DFT results

ωB97M-V/SMD//B3LYP-D4 predicts that the first transition state in the aqueous cleavage of the Si-H bond of Si-H at a corner of a ten-atom cage cut from silicon and capped with H, as on a (111) face (a cluster model of silicon) by water (helped by H3PO4) (3 further explicit waters, etchant at 1 mol/L, associative path; at this point: Si-O forms and H transfer) has a WBI of the Si–H bond to the leaving group of 0.64, an intrinsic atomic orbital partial charge on the central silicon atom of 0.47 e, an IAO charge q(H) of the leaving atom of -0.28 e and a Wiberg bond index of the forming Si–O bond of 0.50. ωB97M-V/SMD//B3LYP-D4 gives the transition state in the aqueous cleavage of the Si-H bond of Si(CH3)3-H (a cluster model of hydrogen-rich SiC or SiCO) by HF2⁻ (3 further explicit waters, etchant at 1 mol/L, direct path with no adduct; at this point: Si-F forms, Si-H breaks and H transfer) a WBI of the Si–H bond to the leaving group of 0.32, an intrinsic atomic orbital partial charge on the central silicon atom of 1.45 e, an IAO charge q(H) of the leaving atom of -0.31 e and a Wiberg bond index of the forming Si–F bond of 0.41. ωB97M-V/SMD//B3LYP-D4 gives the first intermediate in the aqueous cleavage of the Si-H bond of SiH(CH3)2-H (a cluster model of hydrogen-rich SiC or SiCO) by OH⁻ (3 further explicit waters, etchant at 1 mol/L, associative path; at this point: adduct) a WBI of the Si–H bond to the leaving group of 0.76, an intrinsic atomic orbital partial charge on the central silicon atom of 1.06 e, an IAO charge q(H) of the leaving atom of -0.33 e and a Si–O Wiberg index for the newly created bond of 0.31. ωB97M-V/SMD//B3LYP-D4 gives the second transition state in the aqueous cleavage of the Si-H bond of Si(SiH3)F2-H (a cluster model of silicon) by NH2O⁻ (3 further explicit waters, etchant at 1 mol/L, associative path; at this point: Si-O forms and H transfer) a WBI of the Si–H bond to the leaving group of 0.77, an intrinsic atomic orbital partial charge on the central silicon atom of 1.34 e, an IAO charge q(H) of the leaving atom of -0.29 e and a Wiberg bond index of the forming Si–O bond of 0.36. ωB97M-V/SMD//B3LYP-D4 predicts that the intermediate in the aqueous oxidation of the Si-H bond of Si(OSiH3)2(SiH3)-H (a cluster model of silicon's native oxide) by H2O2 with NH3 (3 further explicit waters, etchant at 1 mol/L, its parts already together, multistep oxidation; at this point: adduct) has a WBI of the Si–H bond to the leaving group of 0.84, an intrinsic atomic orbital partial charge on the central silicon atom of 1.23 e and an IAO charge q(H) of the leaving atom of -0.23 e. ωB97M-V/SMD//B3LYP-D4 predicts that the second transition state in the aqueous oxidation of the Si-H bond of SiH2(CH3)-H (a cluster model of hydrogen-rich SiC or SiCO) by peracetic acid (3 further explicit waters, etchant at 1 mol/L, multistep oxidation; at this point: H-O forms, Si-H breaks, O-O breaks and H transfer) has a WBI of the Si–H bond to the leaving group of 0.66, an intrinsic atomic orbital partial charge on the central silicon atom of 0.98 e and an IAO charge q(H) of the leaving atom of -0.16 e. ωB97M-V/SMD//B3LYP-D4 predicts that the first transition state in the aqueous oxidation of the Si-H bond of SiH(SiH3)2-H (a cluster model of silicon) by HO2⁻ (2 further explicit waters, etchant at 1 mol/L, multistep oxidation; at this point: Si-O forms) has a WBI of the Si–H bond to the leaving group of 0.84, an intrinsic atomic orbital partial charge on the central silicon atom of 0.28 e, an IAO charge q(H) of the leaving atom of -0.22 e and a Wiberg bond index of the forming Si–O bond of 0.17. ωB97M-V/SMD//B3LYP-D4 gives the first intermediate in the aqueous cleavage of the Si-H bond of SiH2(NH2)-H (a cluster model of hydrogen-rich nitride or polysilazane) by F⁻ (3 further explicit waters, etchant at 1 mol/L, associative path; at this point: adduct) a WBI of the Si–H bond to the leaving group of 0.88, an intrinsic atomic orbital partial charge on the central silicon atom of 0.98 e, an IAO charge q(H) of the leaving atom of -0.22 e and a Si–F Wiberg index for the newly created bond of 0.26. ωB97M-V/SMD//B3LYP-D4 gives the second transition state in the aqueous cleavage of the Si-H bond of SiH(SiH3)F-H (a cluster model of silicon) by water (3 further explicit waters, in pure water, associative path; at this point: Si-H breaks and H transfer) a WBI of the Si–H bond to the leaving group of 0.37, an intrinsic atomic orbital partial charge on the central silicon atom of 1.15 e and an IAO charge q(H) of the leaving atom of -0.28 e. ωB97M-V/SMD//B3LYP-D4 predicts that the transition state in the aqueous cleavage of the Si-H bond of Si(SiH3)3-H (a cluster model of silicon) by water (6 further explicit waters, in pure water, direct path with no adduct; at this point: Si-O forms, Si-H breaks and 4 H transfers) has a WBI of the Si–H bond to the leaving group of 0.44, an intrinsic atomic orbital partial charge on the central silicon atom of 0.34 e, an IAO charge q(H) of the leaving atom of -0.35 e and a Wiberg bond index of the forming Si–O bond of 0.48. ωB97M-V/SMD//B3LYP-D4 gives the second transition state in the aqueous cleavage of the Si-H bond of SiH2(SiH3)-H (a cluster model of silicon) by HF2⁻ with NH4⁺ (3 further explicit waters, etchant at 1 mol/L, its parts already together, associative path; at this point: Si-H breaks and H transfer) a WBI of the Si–H bond to the leaving group of 0.36, an intrinsic atomic orbital partial charge on the central silicon atom of 0.72 e and an IAO charge q(H) of the leaving atom of -0.27 e. ωB97M-V/SMD//B3LYP-D4 gives the first transition state in the aqueous cleavage of the Si-H bond of Si(SiH3)F2-H (a cluster model of silicon) by water (helped by H3PO4) (3 further explicit waters, etchant at 1 mol/L, associative path; at this point: Si-O forms and H transfer) a WBI of the Si–H bond to the leaving group of 0.87, an intrinsic atomic orbital partial charge on the central silicon atom of 1.30 e, an IAO charge q(H) of the leaving atom of -0.20 e and a Wiberg bond index of the forming Si–O bond of 0.43.